Simulation summary

- monoclinic HfO2 (P2_1/c), pair made of Cu at an interstitial site and In on the Hf site, charge -1, spin 1/2, about C1 symmetry, nucleus: Hf with 7 O at 2.07 to 2.28 Å and 1 Cu at 2.69 Å, 2.69 Å from the atom with the most spin: HSE06 (remark: hardly checked against measurements for such a metal; this charge is never the stable one; the orbital term is left out, and may be large; the isotropic part lacks core polarization) isotropic hyperfine coupling constant of ¹⁷⁷Hf -0.35 MHz, dipolar ¹⁷⁷Hf hyperfine coupling constant T (A∥ = a_iso + 2T) 3.48 MHz
- monoclinic ZrO2 (P2_1/c), pair made of F at an interstitial site and Ti on the Zr site, charge -1, atom: Ti with 7 O at 1.86 to 2.56 Å, part of the defect: r2SCAN ground-state q_Bader(Ti) 2.29 e
- α-quartz SiO2 (P3221), F on O's site next to S on O's site, in its lowest form at each charge: r2SCAN (remark: not checked against measurements) defect relaxation volume in charge state -1 at E_F = E_VBM 19.8 Å^3, Ω_rel for q = -1 with E_F at the conduction-band minimum 4.9 Å^3, strain derivative of the defect formation energy, dE_f/dε, for biaxial tension in the (001) plane, q = -1, E_F at the VBM -102 meV/%, strain derivative of the defect formation energy for uniaxial stress along [100] (tensile strain positive), charge state -1, E_F at the VBM, minimum over defect orientations -61 meV/%, formation energy change per unit tensile strain under [100] uniaxial stress, highest value over orientations, q = -1, E_F at the valence band maximum -26 meV/%
- YAG (Al5Y3O12) (Ia-3d), Ag on the Al site, at the 16a Wyckoff position with 6 O nearest neighbours, average distance 1.92 Å: HSE06 full width at half maximum of the emission band at 300 K for hole capture at charge -2 0.72 eV
- wurtzite GaN, pair made of Zn on the Ga site and Mn on the Ga site, charge -1, spin 2, about Cs symmetry, nucleus: Ga with 4 N at 1.91 to 1.96 Å, 3.17 Å from the atom with the most spin, mean of 2 alike: PBEsol on HSE06 geometries ⁶⁹Ga quadrupole coupling constant -7.38 MHz, Voronoi spin population of the atom 0.018 electrons
- C14 YOs2 (P63/mmc): RPBE (remark: not checked against measurements; the phonons aren't converged; the lattice has imaginary phonons at 295 K in one or more functionals) product of bulk resistivity and electron mean free path for current along a, with constant mean free path 13.5 ×10⁻¹⁶ Ω m², product of bulk resistivity and electron mean free path for current along c, with constant mean free path 6.99 ×10⁻¹⁶ Ω m², orientation-averaged ρ₀λ figure of merit in the constant-mean-free-path approximation 10.3 ×10⁻¹⁶ Ω m²
- wurtzite BeO (P6_3mc), Pb on the Be site: DD-RSH-CAM nearest-neighbour Pb–O distance, charge state +2 1.96 Å, Pb displacement from the ideal lattice site, charge state +2 0.06 Å, nearest-neighbour Pb–O distance, charge state +1 2.06 Å, Pb displacement from the ideal lattice site, charge state +1 0.02 Å, nearest-neighbour Pb–O distance, charge state 0 2.15 Å, Pb displacement from the ideal lattice site, charge state 0 0.07 Å
- α-Al2O3, P on the Al site, charge -2, C3 symmetry, atom: the defect's P, with 3 O as neighbours: r2SCAN on-site IFC along the stiffest principal axis (rest of the lattice fixed) 17.8 eV/Å², on-site IFC (intermediate axis, other atoms fixed) 14.2 eV/Å², on-site force constant along the softest direction (all other atoms fixed) 14.2 eV/Å²